{"formula": "Cu(111) with 9.1 nm⁻² of Cl added to the clean surface", "case": "one impact of a neutral 25 eV Ar atom, normal incidence, aimed at a point 0.1 Å from the middle of the widest gap between the top atoms, trajectory passing 0.09 Å from a Cu atom 0.5 Å below the top and 1.39 Å from a Cu atom 2.5 Å below the top, slab at 0 K, depth measured down from the host's highest atom, negative above it", "xc": "r²SCAN molecular dynamics", "remark": "the total energy wasn't well conserved; one trajectory, not a mean", "kinetic energy of the slab (at 516.5 fs) [eV]": 4.33}
{"formula": "c-Si", "case": "substitutional Cl atom (Cl_Si), charge state +1", "xc": "r²SCAN + T-matrix", "remark": "not checked against measurements; rough, as its electronic state depends on the k-points; rough, as an atom is too loosely held to be harmonic; its structure depends on the supercell's size", "lowest resonant phonon-scattering frequency (sharp or broad, from the scattering phase shifts) [THz]": 2.0}
{"formula": "polar orthorhombic (Pca21) Hf₀.₅Zr₀.₅O₂ with Sc on 3.12% of the cation sites and H on 1.56% of the anion sites", "case": "zero stress, single Zr₁₆Hf₁₅ScO₆₃H SQS, homogeneous polarization switching via the tetragonal phase", "xc": "DFT (r2SCAN)", "remark": "the same calculation in r2SCAN+rVV10 missed its lab check; real films switch at far lower fields", "intrinsic coercive field from the path's steepest slope (forward) [MV/cm]": 13.5, "intrinsic coercive field from the path's steepest slope (backward) [MV/cm]": 13.0}
{"formula": "reaction (CH₃)₃CNH₂* + O* → (CH₃)₃CNH* + OH* on Mo(110) precovered with 10.7 O per nm²", "case": "A = 1.12 nm²", "xc": "harmonic transition-state theory on r²SCAN+rVV10//rev-vdW-DF2", "remark": "the same calculation in rev-vdW-DF2 missed its lab check on clean surfaces' barriers; the layer has a lower arrangement that the search missed; the layer rearranges into a higher form than its reference, and a lower one may exist; may be too fast, as any rise to the separated fragments isn't counted", "log10 of the forward rate constant in s⁻¹ (200 °C, per site at unit coverages)": 2.0, "log10 of the forward rate constant in s⁻¹ (300 °C, per site at unit coverages)": 3.8, "log10 of the forward rate constant in s⁻¹ (400 °C, per site at unit coverages)": 5.1}
{"formula": "monoclinic ZrO₂", "case": "complex formed by a substitutional Cl impurity at the O site and a substitutional Al impurity at the Zr site (Cl_O–Al_Zr), charge -1, spin 1/2, on the O site with 3 Zr at a mean 2.09 Å, about C1 symmetry, nucleus: Zr with 7 O at 2.07 to 2.27 Å, 3.19 Å from the atom with the most spin", "xc": "hybrid DFT (HSE06)", "remark": "hardly checked against measurements for such a metal; the orbital term is left out, and may be large; the isotropic part lacks core polarization", "axial ⁹¹Zr hyperfine coupling b (A∥ = a + 2b) [MHz]": -6.98}
{"formula": "Si2CN4", "sg": "Aea2", "case": "Er substitutional on C", "xc": "DD-RSH-CAM", "remark": "a charge may not be stable; an unsure finite-size correction; the carriers may be the host's own; this method missed its lab check; 4f levels left out", "transition level above valence band (-4/-5) [eV]": 7.38, "transition level below conduction band (-4/-5) [eV]": 0.08}
{"formula": "non-crystalline In–Ga–Zn oxide with [In]:[Ga]:[Zn] = 2:3:1", "case": "H atom (neighbours Ga at 1.53 Å (which has 3 O), Ga at 2.10 Å (5 O); nearest O at 2.30 and 2.45 Å) at an O vacancy with one H 3.9 Å away (charge -1; as H on metal; the missing O was bonded to 1 In, 2 Ga and 1 Zn; the metals nearest to the vacant site are Zn at 1.5 Å, Ga at 1.8 Å, Ga at 2.1 Å, Zn at 2.6 Å and In at 3.6 Å)", "xc": "LAK on r²SCAN geometries", "remark": "such values missed their lab check, which had only other elements; a learned potential made the glass; metals trap two of the electrons, and in HSE06 such forms are almost never as stable as charge +1", "quadrupole coupling C_Q of ²H [MHz]": 0.093, "field-gradient asymmetry η": 0.23}
{"formula": "rutile SnO₂", "sg": "P4₂/mnm", "case": "complex formed by an O vacancy and a substitutional Zn impurity at the Sn site (V_O–Zn_Sn), most stable geometry for each charge state", "xc": "HSEsol", "remark": "not checked against measurements", "transition level above valence band (+2/+1) [eV]": 0.62, "pressure coefficient of the transition level's height above the valence band (+2/+1) [meV/GPa]": -2, "pressure coefficient of the transition level's depth below the conduction band (+2/+1) [meV/GPa]": 56}